DFT results

1. free pair of neutral bromine and lanthanum atoms, ΔE = E$_{pair}$ − ΣE_atom, lowest electronic state identified: scalar-relativistic MP2 (remark: not checked against measurements) interaction energy (1 Å apart) 243.1 eV, interaction energy (1.1 Å apart) 166.3 eV, interaction energy (1.2 Å apart) 115.2 eV, interaction energy (1.3 Å apart) 79.64 eV, interaction energy (1.5 Å apart) 36.56 eV, interaction energy (1.6 Å apart) 23.90 eV
2. free pair of neutral beryllium and niobium atoms, ΔE = E$_{pair}$ − ΣE_atom, lowest electronic state identified: scalar-relativistic PBE0 (remark: not checked against measurements) interaction energy (1.4 Å apart) 5.916 eV, interaction energy (1.5 Å apart) 3.905 eV, interaction energy (1.6 Å apart) 2.561 eV, interaction energy (1.8 Å apart) 0.495 eV, interaction energy (2 Å apart) -0.580 eV, interaction energy (2.2 Å apart) -0.939 eV
3. free pair of neutral lithium and iridium atoms, ΔE = E$_{pair}$ − ΣE_atom, lowest electronic state identified: scalar-relativistic CCSD(T) (remark: not checked against measurements; lacks spin-orbit coupling, which matters here) interaction energy (0.7 Å apart) 120.1 eV, interaction energy (0.8 Å apart) 71.47 eV, interaction energy (0.9 Å apart) 42.81 eV, interaction energy (1 Å apart) 25.77 eV, interaction energy (1.1 Å apart) 15.70 eV, interaction energy (1.2 Å apart) 9.792 eV
4. free pair of neutral beryllium and rhodium atoms, ΔE = E$_{pair}$ − ΣE_atom, lowest electronic state identified: scalar-relativistic r2SCAN (remark: not checked against measurements) interaction energy (0.4 Å apart) 730.6 eV, interaction energy (0.45 Å apart) 524.5 eV, interaction energy (0.5 Å apart) 385.8 eV, interaction energy (0.6 Å apart) 220.8 eV, interaction energy (0.7 Å apart) 130.8 eV, interaction energy (0.8 Å apart) 77.57 eV
5. an isolated pair of neutral Ca and Ge atoms, lowest electronic state found, relative to the separate atoms: scalar-relativistic Hartree-Fock (remark: not checked against measurements) interaction energy (1.1 Å apart) 75.11 eV, interaction energy (1.2 Å apart) 50.73 eV, interaction energy (1.3 Å apart) 34.70 eV, interaction energy (1.4 Å apart) 24.21 eV, interaction energy (1.5 Å apart) 17.28 eV, interaction energy (1.6 Å apart) 12.62 eV
6. free pair of neutral magnesium and hafnium atoms, ΔE = E$_{pair}$ − ΣE_atom, lowest electronic state identified: scalar-relativistic PBE0 (remark: not checked against measurements) interaction energy (0.25 Å apart) 8230.3 eV, interaction energy (0.3 Å apart) 5234.8 eV, interaction energy (0.35 Å apart) 3472.2 eV, interaction energy (0.4 Å apart) 2403.3 eV, interaction energy (0.45 Å apart) 1716.3 eV, interaction energy (0.5 Å apart) 1247.7 eV
7. free pair of neutral bromine and rhodium atoms, ΔE = E$_{pair}$ − ΣE_atom, lowest electronic state identified: scalar-relativistic ωB97M-V (remark: not checked against measurements) interaction energy (0.9 Å apart) 289.3 eV, interaction energy (1 Å apart) 179.0 eV, interaction energy (1.1 Å apart) 110.8 eV, interaction energy (1.2 Å apart) 68.64 eV, interaction energy (1.3 Å apart) 42.29 eV, interaction energy (1.4 Å apart) 25.68 eV
8. free pair of neutral rubidium and technetium atoms, ΔE = E$_{pair}$ − ΣE_atom, lowest electronic state identified: scalar-relativistic ωB97M-V (remark: not checked against measurements) interaction energy (1.4 Å apart) 35.13 eV, interaction energy (1.5 Å apart) 23.05 eV, interaction energy (1.6 Å apart) 14.84 eV, interaction energy (1.8 Å apart) 5.970 eV, interaction energy (2 Å apart) 2.423 eV, interaction energy (2.2 Å apart) 1.178 eV
9. free pair of neutral selenium and ruthenium atoms, ΔE = E$_{pair}$ − ΣE_atom, lowest electronic state identified: scalar-relativistic LDA (remark: not checked against measurements) interaction energy (1.3 Å apart) 36.41 eV, interaction energy (1.4 Å apart) 20.34 eV, interaction energy (1.5 Å apart) 10.22 eV, interaction energy (1.6 Å apart) 3.874 eV, interaction energy (1.8 Å apart) -2.307 eV, interaction energy (2 Å apart) -4.646 eV
10. an isolated pair of neutral Al and Si atoms, lowest electronic state found, relative to the separate atoms: scalar-relativistic CCSD(T) (remark: not checked against measurements) interaction energy (0.125 Å apart) 9382.9 eV, interaction energy (0.15 Å apart) 6916.6 eV, interaction energy (0.2 Å apart) 4070.9 eV, interaction energy (0.25 Å apart) 2560.7 eV, interaction energy (0.3 Å apart) 1704.8 eV, interaction energy (0.35 Å apart) 1197.1 eV
11. free pair of neutral boron and silver atoms, ΔE = E$_{pair}$ − ΣE_atom, lowest electronic state identified: scalar-relativistic LDA (remark: not checked against measurements) interaction energy (0.4 Å apart) 918.7 eV, interaction energy (0.45 Å apart) 669.0 eV, interaction energy (0.5 Å apart) 500.5 eV, interaction energy (0.6 Å apart) 292.2 eV, interaction energy (0.7 Å apart) 167.7 eV, interaction energy (0.8 Å apart) 95.91 eV
12. an isolated pair of neutral O and Tc atoms, lowest electronic state found, relative to the separate atoms: scalar-relativistic ωB97M-V (remark: not checked against measurements) interaction energy (0.15 Å apart) 11253.0 eV, interaction energy (0.2 Å apart) 6601.7 eV, interaction energy (0.25 Å apart) 4136.5 eV, interaction energy (0.3 Å apart) 2697.9 eV, interaction energy (0.35 Å apart) 1830.7 eV, interaction energy (0.4 Å apart) 1290.0 eV